Fe2PtPdGe2 (space group P4mm) was studied in WC, where its density of states within about 0.4 eV of the Fermi level equals 0.731 states/eV per atom, its spin polarisation near the Fermi level equals -68.41 %, its largest spin moment on one atom equals 1.910 μB, its magnetocrystalline anisotropy (positive for an easy axis) equals 0.185 meV/atom, its magnetocrystalline anisotropy per volume (positive for an easy axis) equals 2.152 MJ/m³ and its orbital moment of the most magnetic element equals 0.054 μB.
Within DFT (LDA), Co4Al3Si (space group #123) is found to have a density of states within about 0.4 eV of the Fermi level of 0.607 states/eV per atom, a spin polarisation near the Fermi level of 2.45 % and a largest spin moment on one atom of 0.214 μB.
Within DFT-PBEsol, HfVSe4 (space group P-3m1) is found to have a density of states within about 0.4 eV of the Fermi level of 0.487 states/eV per atom, a spin polarisation near the Fermi level of 68.63 % and a largest spin moment on one atom of 1.659 μB.
MoAs (space group I41md) was studied in WC, where its density of states within about 0.4 eV of the Fermi level equals 0.677 states/eV per atom.
Hf6PtPd (space group #200) was studied in DFT (LDA), where its density of states within about 0.4 eV of the Fermi level equals 1.075 states/eV per atom.
Within DFT (r2SCAN), ordered Hf1.5Ti1.5Au (space group #47) (1 + 1 superlattice) is found to have a density of states within about 0.4 eV of the Fermi level of 0.890 states/eV per atom.
Within DFT-PBEsol, Mo2RhCo (space group P4/mmm) is found to have a density of states within about 0.4 eV of the Fermi level of 0.788 states/eV per atom and a highest zone-centre vibration of the computed cell of 246.7 cm⁻¹.
Within SOGGA, Ti2GaN (space group #194) is found to have a density of states within about 0.4 eV of the Fermi level of 0.418 states/eV per atom.
Within DFT-PBEsol, Mn2Fe4SnSi (space group #129) (2 + 2 superlattice) is found to have a density of states within about 0.4 eV of the Fermi level of 0.893 states/eV per atom, a largest spin moment on one atom of 2.605 μB, a magnetocrystalline anisotropy (positive for an easy axis) of 0.007 meV/atom, a magnetocrystalline anisotropy per volume (positive for an easy axis) of 0.097 MJ/m³ and an orbital moment of the most magnetic element of 0.016 μB.
Within PBEsol+SOC, CoAgCu4 (space group #38) (1 + 1 superlattice) is found to have a density of states within about 0.4 eV of the Fermi level of 0.726 states/eV per atom, a largest spin moment on one atom of 1.432 μB and a largest orbital moment on one atom, in size of 0.095 μB.
Within DFT-PBEsol, VWO4 (space group #11) (4 + 4 superlattice) (remark: doubtful: the cells may differ in a second way, such as a distortion that only some of them made, so their differences needn't come from the stated change) is found to have a density of states within about 0.4 eV of the Fermi level of 0.401 states/eV per atom.
Within DFT (LDA), LuTaN2 (space group P63/mmc) is found to have a density of states within about 0.4 eV of the Fermi level of 0.033 states/eV per atom.
Within rSCAN, CdAlPd2 (space group Fm-3m) is found to have a density of states within about 0.4 eV of the Fermi level of 0.352 states/eV per atom.
Within hybrid DFT (HSE06), BaSrFe2Co2P4 (space group C222) (2 + 2 superlattice) is found to have a density of states within about 0.4 eV of the Fermi level of 0.279 states/eV per atom.
Pd2AlCu (space group #123) (1 + 1 superlattice) was studied in MS2, where its density of states within about 0.4 eV of the Fermi level equals 0.205 states/eV per atom.
TiPtGeSi (space group Pm) was studied in DFT (LDA), where its density of states within about 0.4 eV of the Fermi level equals 0.572 states/eV per atom.
Within hybrid DFT (HSE06), MoPtSi (space group #62) is found to have a density of states within about 0.4 eV of the Fermi level of 0.331 states/eV per atom.
Within TM, MgCdTeSe (space group P4mm) (2 + 2 superlattice) is found to have a density of states within about 0.4 eV of the Fermi level of 0.142 states/eV per atom.
Within HSE12, NbIrSi (space group #62) is found to have a density of states within about 0.4 eV of the Fermi level of 0.167 states/eV per atom.
Hf2Zn (space group I4/mmm) was studied in DFT (LDA), where its density of states within about 0.4 eV of the Fermi level equals 0.764 states/eV per atom.
Nb4C3 (space group R-3m) was studied in TASK, where its density of states within about 0.4 eV of the Fermi level equals 0.293 states/eV per atom.
Within DFT-PBEsol, ScNiGa (space group #74) is found to have a density of states within about 0.4 eV of the Fermi level of 0.729 states/eV per atom, a shear modulus (Hill average) of 69.69 GPa, a Young's modulus (Hill average) of 177.1 GPa, a highest zone-centre vibration of the computed cell of 314.8 cm⁻¹, a Poisson's ratio (Hill average) of 0.271 and a longitudinal speed of sound in a polycrystal of 5.842 km/s.
ordered Ta0.5Nb0.5Pd (space group #51) (1 + 1 superlattice) was studied in revTPSS, where its density of states within about 0.4 eV of the Fermi level equals 0.713 states/eV per atom.
Within DFT (r2SCAN), AgAuIn2 (space group #26) (1 + 1 superlattice) is found to have a density of states within about 0.4 eV of the Fermi level of 0.314 states/eV per atom.